Relaxed structures from a DFT study of an ordered monolayer of the carboxylic acid C13H26O2 (R-COOH → RCOO* + ½ H2, R = dodecyl) on bare WC(0001), ending in W

They can include metastable forms, forms that only their symmetry keeps from distorting, and reference structures, such as a clean host or a free molecule. Many lattices were held, and may come from another functional. Learned potentials proposed many of the starting structures, and made any amorphous part.

A slab (21 C and 28 W atoms), relaxed in rev-vdW-DF2 with the first 21 atoms held:
49
Lattice="-5.0353 5.8142 0 -2.5176 -7.2678 0 0 0 48" pbc="T T F"
W -2.518 -4.361 1
W -5.035 -2.907 1
W -2.518 -1.454 1
W -5.035 0 1
W 0 0 1
W -2.518 1.454 1
W -5.035 2.907 1
C -3.357 -5.814 2.416
C -3.357 -2.907 2.416
C -5.874 -1.454 2.416
C -0.839 -1.454 2.416
C -3.357 0 2.416
C -5.874 1.454 2.416
C -3.357 2.907 2.416
W -2.518 -4.361 3.833
W -5.035 -2.907 3.833
W -2.518 -1.454 3.833
W -5.035 0 3.833
W 0 0 3.833
W -2.518 1.454 3.833
W -5.035 2.907 3.833
C -3.356 -5.814 5.262
C -3.357 -2.907 5.262
C -5.874 -1.454 5.262
C -0.839 -1.453 5.262
C -3.357 0 5.262
C -5.874 1.453 5.262
C -3.357 2.907 5.262
W -2.518 -4.361 6.687
W -5.035 -2.907 6.687
W -2.517 -1.454 6.687
W -5.035 0 6.687
W 0 0 6.687
W -2.518 1.453 6.687
W -5.035 2.907 6.687
C -3.357 -5.814 8.129
C -3.358 -2.907 8.129
C -5.875 -1.453 8.129
C -0.84 -1.453 8.128
C -3.357 0 8.129
C -5.875 1.453 8.129
C -3.357 2.907 8.129
W -2.518 -4.361 9.491
W -5.036 -2.907 9.491
W -2.518 -1.454 9.49
W -5.035 0 9.491
W 0 0 9.491
W -2.518 1.453 9.49
W -5.036 2.908 9.49

A slab (47 C, 50 H, 4 O and 28 W atoms), relaxed in rev-vdW-DF2 with the first 21 atoms held:
129
Lattice="-7.5529 -7.2678 0 2.5176 -4.3607 0 0 0 48" pbc="T T F"
W -5.035 -8.721 1
W -2.518 -7.268 1
W -5.035 -5.814 1
W 0 -5.814 1
W -2.518 -4.361 1
W 0 -2.907 1
W 0 0 1
C -3.357 -8.721 2.416
C -5.874 -7.268 2.416
C -0.839 -7.268 2.416
C -3.357 -5.814 2.416
C -0.839 -4.361 2.416
C 1.678 -2.907 2.416
C -0.839 -1.454 2.416
W -5.035 -8.721 3.833
W -2.518 -7.268 3.833
W -5.035 -5.814 3.833
W 0 -5.814 3.833
W -2.518 -4.361 3.833
W 0 -2.907 3.833
W 0 0 3.833
C -3.357 -8.723 5.253
C -5.878 -7.27 5.256
C -0.835 -7.267 5.259
C -3.354 -5.813 5.255
C -0.838 -4.359 5.263
C 1.675 -2.91 5.26
C -0.841 -1.455 5.263
W -5.041 -8.724 6.679
W -2.512 -7.266 6.678
W -5.033 -5.817 6.676
W 0.002 -5.812 6.696
W -2.514 -4.358 6.69
W 2.513 -4.362 6.691
W -0.003 -2.908 6.698
C -3.355 -8.727 8.09
C -5.889 -7.271 8.111
C -0.822 -7.27 8.121
C -3.346 -5.806 8.112
C -0.835 -4.357 8.15
C 1.67 -2.919 8.123
C -0.843 -1.454 8.152
W -4.992 -8.708 9.459
W -2.549 -7.305 9.456
W -5.023 -5.836 9.465
W -0.036 -5.817 9.539
W -2.537 -4.375 9.549
W -5.016 -11.604 9.55
W 0.017 -2.873 9.551
O -0.303 -5.728 11.635
O -2.283 -4.634 11.634
O 0.005 -2.542 11.644
O -0.018 -0.286 11.626
C -1.365 -5.308 12.22
C -0.016 -1.408 12.242
H -2.983 -7.315 12.838
H -1.382 -7.913 13.292
C -2.186 -7.221 13.603
C -1.637 -5.777 13.617
C 0.018 -1.361 13.748
H -6.474 -8.489 14.047
H -1.564 -2.795 13.973
H -2.373 -5.104 14.081
H 2.009 -4.802 14.059
H 0.051 -3.475 14.146
H -0.71 -5.75 14.212
H -3.45 -9.561 14.379
C -0.569 -2.601 14.413
C -2.747 -7.588 14.979
H -3.715 -7.075 15.117
C -2.933 -9.083 15.235
H -4.454 -5.196 15.296
H -2.08 -7.183 15.767
C -0.687 -2.501 15.936
H -0.865 -4.633 16.131
H -2.412 -3.789 16.08
H -1.238 -1.581 16.219
H -6.354 -7.135 16.296
H -4.773 -9.083 16.371
H 0.322 -2.403 16.382
C -3.708 -9.339 16.532
C -1.39 -3.733 16.504
C -6.12 -6.398 17.088
H -3.351 -8.634 17.31
H -5.072 -6.594 17.387
H -1.695 -5.984 17.832
H 1.973 -3.713 17.932
C -1.476 -3.852 18.024
H -3.222 -5.133 18.075
C -4.53 -10.98 18.287
C -2.165 -5.163 18.411
H 0.769 -1.504 18.401
H -0.455 -3.83 18.452
H -2.014 -2.987 18.461
H -4.448 -10.114 18.973
C -6.784 -7.9 19.079
H -5.768 -7.856 19.516
H -2.187 -7.655 19.472
H 1.256 -5.311 19.735
H -3.76 -6.935 19.832
C -2.11 -5.537 19.891
C -2.696 -6.929 20.14
H -1.057 -5.514 20.233
C -0.257 -0.847 20.192
H -2.648 -4.784 20.5
H 0.067 -2.974 20.469
H 2.213 -4.298 20.821
H -5.204 -5.165 21.069
C 0.013 -2.058 21.085
H -4.244 -8.812 21.5
C -2.584 -7.424 21.581
H 1.009 -1.953 21.558
H -2.039 -2.314 21.685
C -3.172 -8.822 21.776
H -1.52 -7.432 21.886
C -1.048 -2.237 22.171
H -3.09 -6.712 22.261
H -0.813 -4.388 22.465
H -5.676 -7.111 22.673
H -1.088 -1.326 22.795
C -0.821 -3.459 23.058
H -4.702 -10.749 23.177
C -3.022 -9.357 23.201
C -6.135 -6.394 23.375
H -4.466 -5.01 23.47
H 0.146 -3.393 23.585
H -1.61 -3.554 23.822
H -3.504 -8.655 23.906
H -5.984 -6.779 24.396

A slab (47 C, 50 H, 4 O and 28 W atoms), relaxed in rev-vdW-DF2 with the first 21 atoms held:
129
Lattice="-5.0353 5.8142 0 -2.5176 -7.2678 0 0 0 48" pbc="T T F"
W -2.518 -4.361 1
W -5.035 -2.907 1
W -2.518 -1.454 1
W -5.035 0 1
W 0 0 1
W -2.518 1.454 1
W -5.035 2.907 1
C -3.357 -5.814 2.416
C -3.357 -2.907 2.416
C -5.875 -1.454 2.416
C -0.839 -1.454 2.416
C -3.357 0 2.416
C -5.875 1.454 2.416
C -3.357 2.907 2.416
W -2.518 -4.361 3.833
W -5.035 -2.907 3.833
W -2.518 -1.454 3.833
W -5.035 0 3.833
W 0 0 3.833
W -2.518 1.454 3.833
W -5.035 2.907 3.833
C -3.352 -5.814 5.26
C -3.359 -2.907 5.26
C -5.879 -1.454 5.261
C -0.839 -1.452 5.267
C -3.357 -0.004 5.257
C -5.875 1.455 5.26
C -3.357 2.906 5.257
W -2.516 -4.358 6.69
W -5.037 -2.906 6.681
W -2.52 -1.455 6.691
W -5.04 0 6.678
W -0.001 -0.001 6.7
W -2.515 1.453 6.675
W -5.038 2.904 6.687
C -3.354 -5.785 8.11
C -3.353 -2.923 8.125
C -5.873 -1.441 8.116
C -3.375 0.002 8.105
C -5.875 1.458 8.14
C -3.359 2.895 8.1
C -0.837 -1.466 8.174
W -2.504 1.479 9.446
W -5.023 -2.901 9.468
W -2.619 -1.424 9.498
W -5.034 -0.014 9.528
W -0.008 -0.016 9.53
W -4.998 2.863 9.54
W -2.538 -4.375 9.559
O -1.431 -0.666 11.1
O -5.354 3.135 11.495
C -5.252 4.481 11.451
O -5.248 0.276 11.573
O -2.219 -4.531 11.67
C -6.163 0.893 12.226
H -5.035 -2.105 12.424
H -7.253 -1.114 12.693
H -3.145 3.521 12.695
C -4.663 5.058 12.713
C -5.768 -2.693 13.014
H -3.796 1.589 13.476
H -5.353 4.717 13.518
H -4.131 -0.122 13.68
C -5.893 1.128 13.695
H -6.208 2.158 13.93
C -4.42 0.877 14.049
H -6.558 0.465 14.283
H -3.323 -2.288 14.354
H -3.81 -3.979 14.483
C -5.459 -2.586 14.506
C -4.031 -2.966 14.872
H -5.666 -1.557 14.86
H -3.645 4.03 15.061
H -1.957 1.325 15.263
H -2.398 -0.38 15.379
C -4.079 0.972 15.537
C -2.611 0.618 15.811
H -4.295 1.987 15.921
H -4.732 0.287 16.112
H -1.656 -2.615 16.292
H -2.143 -4.309 16.397
C -3.795 -2.92 16.379
C -2.376 -3.299 16.784
H -4.03 -1.907 16.759
H -4.513 -3.6 16.879
H -2.614 -6.353 17.023
H -0.579 -0.782 17.103
C -2.227 0.613 17.293
C -0.77 0.212 17.551
H -2.416 1.612 17.73
H -2.896 -0.082 17.84
H -5.04 2.811 18.192
C -2.146 -3.28 18.292
H -5.549 1.124 18.254
H -2.364 -2.27 18.69
C -5.763 2.124 18.675
H -2.872 -3.959 18.781
H -5.815 -0.997 18.803
H -6.317 -2.689 18.853
C -0.4 0.175 19.037
C -6.506 -1.698 19.311
H -3.1 -6.097 19.486
H -1.084 -0.519 19.564
H -3.886 0.68 20.093
H -3.369 2.366 20.059
C -5.512 2.1 20.179
C -4.091 1.674 20.536
H -4.537 -3.177 20.636
H -4.024 -1.489 20.604
H -5.719 3.099 20.606
H -6.235 1.413 20.658
C -6.166 -1.757 20.802
C -4.728 -2.188 21.097
H -6.35 -0.766 21.259
H -4.346 4.814 21.307
H -2.184 0.187 21.945
H -1.662 1.882 21.92
C -3.822 1.62 22.038
H -2.248 -1.998 22.436
C -2.394 1.186 22.361
H -2.769 -3.693 22.479
H -4.543 0.927 22.51
H -4.025 2.613 22.481
C -4.41 -2.257 22.592
C -2.975 -2.691 22.888
H -4.6 -1.269 23.048
H -5.115 -2.954 23.079
H -2.209 1.145 23.445
H -2.777 -2.724 23.97
